Calculations on the (011) surface of GdCu2O4 (space group C2/c) with r2SCAN (remark: may be polar) yield a surface energy of 1.52 J/m².